DFT results

Formula, Space group, Case, Functional, Remark, Result
Rh self-diffusion along the coincidence interface of Rh(111) with N-terminated wurtzite AlN(000-1), -, "near-coincidence 4:3 cell, rotated through 30°, AlN layer under -0.1% and -0.1% in-plane strain", DFT-PBEsol, the same calculation in r2SCAN missed its lab check; an idealized interface; may depend on the cell's width, activation energy for diffusion along [-101] (including any defect formation energy) 2.36 eV; activation energy for diffusion along [1-21] (including any defect formation energy) 2.36 eV; change in diffusion activation energy from bulk to boundary (direction of lowest activation energy) -1.72 eV
bare β-Si3N4(0001), -, "surface Si atom (bonded to 3 N, and to O of the adsorbate; 0.3 Å below the adsorbate-free surface's top heavy atom) beside reacted acetic acid (split into C2H3O (on N and Si) and OH (on Si)), coverage 0.67 per nm²", r2SCAN on r2SCAN+rVV10 geometries, "the surface is metastable, as it has a lower form; other products may be lower", "ground-state partial charge on Si from Bader analysis 3.08 e; net Bader charge of the core-ionized silicon atom, core-hole charge included 3.07 e"
an O vacancy holding two H in amorphous In-Ga-Zn oxide (In:Ga:Zn = 4:1:1), -, "7 sampled sites that can trap electrons, Fermi level at the conduction band minimum", DFT-HSE06, a learned potential made the glass; not checked against measurements, percentage of sites whose stable charge state is +2 100 %
"stack of α-In2Se3 (fourfold side down), α-In2Se3 (fourfold side up) and α-In2Se3 (fourfold side down) (bottom to top) in AbBcA BcAaB AbBcA stacking", -, "stacking listed bottom to top, anions in uppercase", HSE06-D3(BJ) on r2SCAN+rVV10 geometries, not checked against measurements, potential step (top vacuum minus bottom vacuum) -1398.8 mV; OOP 2D polarization (positive when pointing up) -12.385 pC/m
electron-attachment-induced cleavage of vapor-phase BeF₂ into neutral BeF and the atomic fluorine anion, -, -, B2GP-PLYP-D3(BJ)//ωB97X-D3(BJ), not checked against measurements, thermodynamic threshold (T = 0 K) 3.73 eV
OH-terminated amorphous SiO₂ (4.1 OH nm⁻²), -, "reaction [C2H2N3]* + Ru(tmm)(CO)3 → [C2H2N3]Ru(tmm)(CO)2* + CO (Ru(tmm)(CO)3 = tricarbonyl(trimethylenemethane)ruthenium) at a full inhibitor layer of 1,2,4-triazole (bound by triazole + OH* → C2H2N3* + H2O; 3.4 per nm²), less one molecule per cell,, in-plane cell area 1.45 nm², pressure of the gas 10 Pa", transition-state theory on HSE06-D3(BJ)//r2SCAN+rVV10, "not checked against measurements; from a constrained structure, not a true saddle; one patch of a glass that a learned potential made; the slab has a lower form; with estimated vibrations", Arrhenius parameter Ea for the rate constant from the adsorbed state at 250 °C 2.02 eV; log10 of the rate constant from the adsorbed state in s⁻¹ at 250 °C -6.7; log10 of the backward rate constant (s⁻¹) at 250 °C 3.1; log10 of the reactive uptake coefficient at 250 °C -18.7
"vacancy-compensated Sm-doped ZrO₂ in the antipolar Pbca structure, 6.25% Sm on cation sites, 1.56% V_O on O sites", -, "fully relaxed Zr₃₀Sm₂O₆₃ supercell, one special quasi-random structure", DFT-PBEsol, not checked against measurements, shortest edge length of the pseudo-cubic unit cell 5.045 Å; median of the three pseudocubic lattice parameters 5.106 Å; length of the longest pseudocubic cell edge 5.266 Å
the gas-phase ligand exchange CrO2Cl2 + BH3 → CrH(O)2Cl + BH2Cl, -, -, ωB97M-V//ωB97X-D3(BJ), "not checked against measurements; a species has a lower, rearranged form", 298 K reaction enthalpy -25.4 kJ/mol; ΔG of reaction at 100 °C and 1 bar -34.9 kJ/mol; ΔG of reaction at 200 °C and 1 bar -37.3 kJ/mol; ΔG of reaction at 300 °C and 1 bar -39.7 kJ/mol; ΔG of reaction at 400 °C and 1 bar -42.1 kJ/mol
"one Hf atom on suspended single-layer 1T-PtS₂ with a closest-spaced pair of V_S, one per face", -, -, rev-vdW-DF2 on r2SCAN+rVV10 geometries, the same calculation in r2SCAN+rVV10 missed its lab check; may not be converged; the empty opening is metastable, "ETS (through-sheet penetration, free atom = 0) -7.45 eV; energy at the top of the pass-through path measured from the adatom state on the pristine monolayer -1.93 eV"
clean molybdenum (110) surface, -, "H2 adsorbed on a full inhibitor layer of (dimethylamino)trimethylsilane (bound by SiMe3(NMe2) → SiC5H14N* + ½ H2; 2.0 per nm²), simulation cell cross-section 1.54 nm²", transition-state theory on r2SCAN+rVV10, this method missed its lab check on layers' densities and losses, Arrhenius desorption activation energy of the intact molecule at 250 °C 0.20 eV; log10 of the prefactor of molecular desorption in s⁻¹ at 250 °C 14.8; log10(k_des/s⁻¹) for molecular desorption at 150 °C 12.4; log10(k_des/s⁻¹) for molecular desorption at 250 °C 12.9
the gas-phase dissociative ionization e⁻ + acac → CH3C(O)CHCO⁺ + CH3 + 2 e⁻, -, parent molecule: the neutral radical of the acetylacetonato ligand, ωB97M-V//ωB97X-D3(BJ), not checked against measurements, thermodynamic threshold (T = 0 K) 10.70 eV
an adatom of Pt on free-standing monolayer 1T-PtSe2, -, -, r2SCAN+rVV10, not checked against measurements, "E_form (neutral, fcc Pt reference) 2.54 eV; zero-charge formation energy in Pt-rich growth conditions 2.54 eV; zero-charge formation energy in Se-rich growth conditions 3.60 eV"
zircon-type ZrSiO₄, -, Ti atom occupying a Zr lattice site, DFT-r2SCAN, the spin is unsure, unpaired-spin count for q = 0 0.0; unpaired-spin count for q = -1 1; unpaired-spin count for q = -2 2; μ_Ti in the PAW sphere at defect charge state q = -1 0.92 Bohr magnetons; μ_Ti in the PAW sphere at defect charge state q = -2 1.55 Bohr magnetons
amorphous In-Ga-Zn-O (In:Ga:Zn = 2:1:1), -, "O atom (bonded to 3 In and 1 Ga; 2.48 Å from the defect) at an O vacancy holding two H (charge +2; as one H on metal and a hydroxyl; the missing O was bonded to 3 In; nearest metals In at 1.9 Å, In at 2.1 Å, In at 2.3 Å, In at 3.1 Å and Ga at 3.3 Å)", LAK on r2SCAN geometries, "such values missed their lab check; a learned potential made the glass; the sign means little, as η is near 1", ¹⁷O quadrupole coupling C_Q (eQV_zz/h) 1.50 MHz
zinc-blende ZnS, F-43m, "vacancy of S next to interstitial H, in its lowest form at each charge", DFT-HSE06, not checked against measurements, "change in charged-state formation energy at EF = VBM, q = -1, hydrostatic ΔV/V = -1.5% -86 meV; change in charged-state formation energy at EF = VBM, q = -1, hydrostatic ΔV/V = +1.5% 69 meV; formation energy relative to the unstrained crystal at -2% biaxial strain in the (001) plane, most stable orientation, defect charge -1, Fermi energy at the valence band edge -370 meV; formation energy relative to the unstrained crystal at +2% biaxial strain in the (001) plane, most stable orientation, defect charge -1, Fermi energy at the valence band edge -113 meV; strain-induced shift in formation energy for the lowest-energy defect orientation, uniaxial stress along [110], -1% strain, q = -1, EF = E_VBM -118 meV; strain-induced shift in formation energy for the lowest-energy defect orientation, uniaxial stress along [110], +1% strain, q = -1, EF = E_VBM -33 meV"
CHF₃ on the unpassivated (111) face of bixbyite-phase In₂O₃, -, "molecular adsorbate, areal density 0.56 nm⁻²", r2SCAN+rVV10, -, "surface deformation energy 0.02 eV; distortion energy of the adsorbate, E_dist,ads 0.04 eV; interaction term of the adsorption energy, with adsorbate and surface in their deformed geometries -0.69 eV; nonlocal dispersion contribution to the adsorption energy -0.21 eV; change in zero-point energy upon adsorption 0.02 eV; largest harmonic wavenumber of the adsorbed species 3091 cm^-1"
reaction Rh(EtCp)(chd)(g) + 9/4 CH3CH2OH(g) → Rh(s) + 9/4 CH2CO(g) + 13/2 C2H4(g), -, "chd: 1,3-cyclohexadiene", ωB97M-V with measured sublimation enthalpies, this method missed its lab check, reaction enthalpy at 298 K 5.56 eV
gas-phase reaction Zn(NMe2) → Zn + NMe2, -, -, a collision-limit estimate on ωB97M(2)//PBE0-D3(BJ), not checked against measurements, log10 of an upper bound on the high-pressure rate constant in s⁻¹ at 200 °C 10.4; log10 of an upper bound on the high-pressure rate constant in s⁻¹ at 300 °C 11.2; log10 of an upper bound on the high-pressure rate constant in s⁻¹ at 400 °C 11.9
gas-phase dissociative ionization e⁻ + InMe(SiH3) → In(SiH3) + CH3⁺ + 2 e⁻, -, -, B2GP-PLYP-D3(BJ)//ωB97X-D3(BJ), not checked against measurements, thermodynamic threshold (T = 0 K) 10.94 eV
amorphous InGaZnO4 (cooled at 270 K/ps), -, "O atom (bonded to 3 In and 1 Zn; 2.63 Å from the defect) at interstitial H (charge -1; as H on metal; nearest metals In at 1.9 Å, In at 1.9 Å, Zn at 2.9 Å, Ga at 3.1 Å and Zn at 3.7 Å)", HSE06 on r2SCAN geometries, such values missed their lab check; a learned potential made the glass; usually not the lowest form at this charge, ¹⁷O quadrupole coupling C_Q (eQV_zz/h) -1.89 MHz
Al on Mo's site in free-standing monolayer 2H-MoS2, -, -, rev-vdW-DF2, "a lower bound, as the guest's own compounds aren't counted; not checked against measurements", "formation energy of the neutral defect under Mo-rich conditions, with μ_Al referenced to fcc Al 3.29 eV; formation energy of the neutral defect under S-rich conditions, with μ_Al referenced to fcc Al 0.62 eV"
diamond cubic Si, Fd-3m, "substitutional Al atom paired with a substitutional B atom, energetically preferred configuration in each charge state", DFT-r2SCAN, -, "relaxation volume in charge state 0 -11.5 Å3; slope of the defect formation energy versus biaxial strain in the (001) plane (tensile positive) for charge state 0 88 meV/%; strain sensitivity of the defect formation energy under [110] uniaxial tensile stress, signed minimum over orientations (q = 0) -3 meV/%; strain derivative of the defect formation energy for uniaxial stress along [110] (tensile strain positive), charge state 0, maximum over defect orientations 85 meV/%"
amorphous GaZnO_x (Ga/Zn = 1/1), -, "Ga atom (with a share of the trapped electrons; neighbours O at 1.85, 1.87 and 1.93 Å; nearest metal Ga at 2.38 Å; 4.27 Å from the defect) at interstitial H (charge -1; as a hydroxyl; nearest metals Ga at 2.2 Å, Ga at 2.4 Å, Zn at 2.4 Å, Zn at 2.6 Å and Zn at 2.7 Å)", DFT-r2SCAN, "a learned potential made the glass; metals trap two of the electrons, and in HSE06 such forms are almost never as stable as charge +1; includes a lasting rearrangement of the glass", "change in atomic-sphere s occupancy Δns (same atom, with the defect minus without) 0.10"
the reaction B2* → 2 B* on Al/Ni-terminated NiAl(110), -, -, RPBE//rev-vdW-DF2, not checked against measurements; the surface itself rearranges, reaction energy at infinite separation of the adsorbed species 0.01 eV
dissociation of ZrO(OH)⁻ into Zr(OH) and O⁻ in the gas phase, -, -, ωB97M-V//ωB97X-D3(BJ), not checked against measurements, dissociation energy at 0 K 7.27 eV
step in which adsorbed Al(CH₃)₂Cl₂ and adsorbed ScCl₂ react to give adsorbed Al(CH₃)Cl₂ and adsorbed Sc(CH₃)Cl₂ on Al/Sc-terminated Al₃Sc(111), -, -, optB88-vdW//rev-vdW-DF2, "the same calculation in rev-vdW-DF2 missed its lab check; the saddle is only one stage's, and another may be higher; DFT didn't follow the whole path", "ETS − EIS, with the reactants adsorbed separately as the initial state 0.92 eV"
amorphous In-Ga-Zn-O (In:Ga:Zn = 2:1:2), -, "O atom (of a hydroxyl; neighbours Zn at 1.91 Å (which has 4 O), Zn at 2.03 Å (4 O), In at 2.28 Å (6 O); H at 1.017 Å; 1.02 Å from the defect) at interstitial H (charge -1; as a hydroxyl; nearest metals Zn at 2.4 Å, In at 2.5 Å, Zn at 2.7 Å, Zn at 2.7 Å and In at 2.9 Å)", HSE06 ΔSCF on r2SCAN geometries, "a learned potential made the glass; metals trap two of the electrons, and in HSE06 such forms are almost never as stable as charge +1; includes a lasting rearrangement of the glass; without the cell's charged background, about 0.2 eV higher per unit of positive charge", oxygen 1s core-level binding energy minus its mean value in the film without defects 1.61 eV
amorphous InGaO_x (In/Ga = 1/5), -, "O atom (bonded to 3 Ga; 3.03 Å from the defect) at interstitial H (charge -1; as a hydroxyl; nearest metals Ga at 2.6 Å, Ga at 2.6 Å, Ga at 2.7 Å, Ga at 2.8 Å and Ga at 2.8 Å)", DFT-r2SCAN, "such values missed their lab check; a learned potential made the glass; metals trap two of the electrons, and in HSE06 such forms are almost never as stable as charge +1; includes a lasting rearrangement of the glass; the sign means little, as η is near 1", ¹⁷O quadrupole coupling C_Q (eQV_zz/h) -5.10 MHz; EFG asymmetry parameter η 0.98
gaseous AlHEt2, -, name: diethylhydridoaluminium, ωB97X-D3(BJ), -, energy of zero-point vibrations 3.704 eV
In1 P1, P6₃mc, I2-type BSF on (0001), PBEsol on r2SCAN geometries, -, change in electron potential energy across the fault in the direction of the cation face -0.024 eV
amorphous HfO₂ with a surface OH density of 6.7 nm⁻², -, "C atom (bonded to 3 H and C; one of 3 alike) of intact adsorbed GaEt3, adsorbed at an areal density of 0.84/nm²", r2SCAN ΔSCF on r2SCAN+rVV10 geometries, "not checked against measurements; one small patch, and a learned potential made the glass", C 1s core-level shift with respect to C bound to 3 H and one C in gas-phase triethylgallium -1.51 eV; initial-state part of the C 1s shift (relative to C bonded to 3 H and C in gaseous GaEt3) -0.47 eV; final-state (screening) part of the C 1s shift (relative to C bonded to 3 H and C in gaseous GaEt3) -1.04 eV
cluster of 6 copper atoms on a bare (10-10)-oriented wurtzite ZnO substrate, -, before reaction with the surface, DFT-PBEsol, the same calculation in r2SCAN+rVV10 missed its lab check, energy of the heaped or upright form less the flat-lying form 0.14 eV